When Ca2Ga4Sr (Immm, orthorhombic) is calculated with r2SCAN, the lattice parameter a is 4.249 Å, the b-axis length is 4.625 Å, the unit cell dimension c is 18.61 Å, the density is 4.055 g cm⁻³ and the average nearest-neighbor distance ⟨d_NN⟩ is 2.832 Å.
When MgTe2Zn (P-4m2, tetragonal) (-2.25% (001) biaxial strain) is calculated with r2SCAN, the lattice parameter a is 4.332 Å, the unit cell dimension c is 12.99 Å, the density is 4.698 g cm⁻³, the average nearest-neighbor distance ⟨d_NN⟩ is 2.693 Å, the minimum first-shell distance around Te is 2.648 Å and the largest Te–ligand distance in the first coordination shell is 2.769 Å.
We ran r2SCAN on LaPdGaAl2 (Imm2) and found that its lattice parameter a is 4.327 Å, its b-axis length is 4.408 Å, its unit cell dimension c is 10.63 Å, its density is 6.042 g cm⁻³ and its average nearest-neighbor distance ⟨d_NN⟩ is 2.643 Å.
When Bi2S3SbSc6 (C2/m, monoclinic) (under uniaxial strain of -0.8% in the [010] direction) is calculated with r2SCAN, the lattice parameter a is 6.757 Å, the b-axis length is 11.60 Å, the unit cell dimension c is 6.996 Å, the density is 5.792 g cm⁻³, the average nearest-neighbor distance ⟨d_NN⟩ is 2.714 Å and the minimum first-shell distance around Sb is 2.912 Å.
We ran r2SCAN+D3(BJ) on MgPbBr4 (P2/m) and found that its lattice parameter a is 6.286 Å, its b-axis length is 4.030 Å, its unit cell dimension c is 7.356 Å, its density is 4.916 g cm⁻³, its average nearest-neighbor distance ⟨d_NN⟩ is 2.758 Å and its Mg–neighbour distance averaged over the 6 closest atoms is 2.713 Å.
When InN2Sc (P-4m2, tetragonal) (under uniaxial strain of +0.75% in the [001] direction) is calculated with r2SCAN, the lattice parameter a is 3.505 Å, the unit cell dimension c is 4.917 Å, the density is 5.163 g cm⁻³, the average nearest-neighbor distance ⟨d_NN⟩ is 2.124 Å, the minimum first-shell distance around N is 2.107 Å and the largest N–ligand distance in the first coordination shell is 2.175 Å.
When Ga2Se2Te (R-3m, rhombohedral) (+1% (0001) biaxial strain) is calculated with r2SCAN+rVV10, the lattice parameter a is 3.813 Å, the unit cell dimension c is 28.43 Å, the density is 5.914 g cm⁻³, the average nearest-neighbor distance ⟨d_NN⟩ is 2.601 Å, the minimum first-shell distance around Te is 2.974 Å and the largest Te–ligand distance in the first coordination shell is 2.974 Å.
We ran r2SCAN on zircon-type yttrium vanadate (at a pressure of 3 GPa) and found that its lattice parameter a is 7.074 Å, its unit cell dimension c is 6.267 Å, its density is 4.317 g cm⁻³, its average nearest-neighbor distance ⟨d_NN⟩ is 1.801 Å, its minimum first-shell distance around V is 1.706 Å and its largest V–ligand distance in the first coordination shell is 1.706 Å. When YVO4 (I41/amd) at ambient pressure is measured, the density is 4.22 g/cm³ (298 K). When YVO4 (zircon type, I41/amd) at ambient pressure is measured, a = 7.119, c = 6.293 Å (X-ray diffraction).
We ran r2SCAN on AgCuSc2Se4 (I-42m, tetragonal) and found that its lattice parameter a is 6.011 Å, its unit cell dimension c is 11.41 Å, its density is 4.650 g cm⁻³, its average nearest-neighbor distance ⟨d_NN⟩ is 2.496 Å, its minimum first-shell distance around Sc is 2.577 Å and its largest Sc–ligand distance in the first coordination shell is 2.577 Å.
We ran r2SCAN on Cu2S2SnTe2Zn (Fmm2, orthorhombic) (at a pressure of 8 GPa) and found that its lattice parameter a is 7.780 Å, its b-axis length is 7.989 Å, its unit cell dimension c is 11.16 Å, its density is 6.038 g cm⁻³, its average nearest-neighbor distance ⟨d_NN⟩ is 2.333 Å and its minimum first-shell distance around Zn is 2.296 Å.
When Br4K2NaRb (P2/m, monoclinic) (+1.5% (001) biaxial strain) is calculated with r2SCAN, the lattice parameter a is 8.125 Å, the b-axis length is 4.698 Å, the unit cell dimension c is 7.956 Å, the density is 2.944 g cm⁻³, the average nearest-neighbor distance ⟨d_NN⟩ is 3.231 Å and the minimum first-shell distance around Br is 3.156 Å.
When C2Ge3Si3 (R3m, rhombohedral) is calculated with r2SCAN, the lattice parameter a is 3.527 Å, the unit cell dimension c is 35.57 Å, the density is 4.240 g cm⁻³ and the average nearest-neighbor distance ⟨d_NN⟩ is 2.107 Å.
When AsAu2Ba4P (P2/m, monoclinic) is calculated with r2SCAN, the lattice parameter a is 8.107 Å, the b-axis length is 4.760 Å, the unit cell dimension c is 8.247 Å, the density is 5.819 g cm⁻³, the average nearest-neighbor distance ⟨d_NN⟩ is 3.278 Å and the cell angle beta (conventional cell) is 109.8 deg.
We ran HSE06 on Sr2SSe (R3m) and found that its lattice parameter a is 4.272 Å, its unit cell dimension c is 22.31 Å, its density is 4.045 g cm⁻³ and its average nearest-neighbor distance ⟨d_NN⟩ is 3.056 Å.
We ran r2SCAN on orthorhombic Cu2GeSe3 (Imm2) (+0.5% biaxial strain in the (001) plane) and found that its lattice parameter a is 4.007 Å, its b-axis length is 11.78 Å, its unit cell dimension c is 5.503 Å, its density is 5.581 g cm⁻³, its average nearest-neighbor distance ⟨d_NN⟩ is 2.390 Å and its minimum first-shell distance around Ge is 2.379 Å. Experimentally, Cu2GeSe3 (Imm2) has a = 5.589, c = 5.485 Å (298 K, on the paper's own axes). Experimentally, unstrained Cu2GeSe3 (Imm2) has a density of 5.57 g/cm³.
When CdS3Zn2 (P3m1, trigonal) (+0.8% (11-20) biaxial strain) is calculated with PBEsol, the lattice parameter a is 3.902 Å, the unit cell dimension c is 9.711 Å, the density is 4.434 g cm⁻³, the average nearest-neighbor distance ⟨d_NN⟩ is 2.356 Å, the minimum first-shell distance around S is 2.318 Å and the largest S–ligand distance in the first coordination shell is 2.520 Å.
We ran r2SCAN on strontium fluorotitanate (R-3m, rhombohedral) and found that its lattice parameter a is 7.157 Å, its unit cell dimension c is 6.985 Å, its density is 4.011 g cm⁻³, its average nearest-neighbor distance ⟨d_NN⟩ is 1.965 Å, its minimum first-shell distance around Ti is 1.867 Å and its largest Ti–ligand distance in the first coordination shell is 1.867 Å.
We ran r2SCAN on CaPd2Ga3 (P6/mmm) and found that its lattice parameter a is 5.387 Å, its unit cell dimension c is 4.220 Å, its density is 7.234 g cm⁻³ and its average nearest-neighbor distance ⟨d_NN⟩ is 2.703 Å.
We ran rVV10 on TiSn3S5Se3 (P3m1) and found that its lattice parameter a is 3.736 Å, its unit cell dimension c is 23.85 Å, its density is 4.615 g cm⁻³ and its average nearest-neighbor distance ⟨d_NN⟩ is 2.628 Å.
When LiSSeY (R3m, rhombohedral) is calculated with r2SCAN, the lattice parameter a is 3.986 Å, the unit cell dimension c is 19.00 Å, the density is 3.942 g cm⁻³ and the average nearest-neighbor distance ⟨d_NN⟩ is 2.760 Å.
When HfAu3 (R-3m) is calculated with r2SCAN, the lattice parameter a is 5.935 Å, the unit cell dimension c is 7.275 Å, the density is 17.27 g cm⁻³, the average nearest-neighbor distance ⟨d_NN⟩ is 2.967 Å and the Hf–neighbour distance averaged over the 12 closest atoms is 2.968 Å.
We ran r2SCAN on zincblende beryllium telluride and found that its lattice parameter a is 5.663 Å, its density is 4.997 g cm⁻³, its average nearest-neighbor distance ⟨d_NN⟩ is 2.452 Å and its d_min(Be–any atom) is 2.452 Å. In the lab, BeTe (F-43m) shows a = 5.59 Å (zincblende) and a density of 5.09 g/cm³ (zincblende, calculated density).
When Al2N4ScY (C2/m, monoclinic) (+3% (001) biaxial strain) is calculated with r2SCAN, the lattice parameter a is 10.50 Å, the b-axis length is 3.186 Å, the unit cell dimension c is 5.357 Å, the density is 4.614 g cm⁻³, the average nearest-neighbor distance ⟨d_NN⟩ is 2.101 Å and the minimum first-shell distance around Al is 2.002 Å.
We ran HSE06+D3 on Br3Hg2I (Cm, monoclinic) (at a pressure of 1 GPa) and found that its lattice parameter a is 7.059 Å, its b-axis length is 4.494 Å, its unit cell dimension c is 12.57 Å, its density is 6.396 g cm⁻³, its average nearest-neighbor distance ⟨d_NN⟩ is 2.509 Å and its minimum first-shell distance around Hg is 2.476 Å.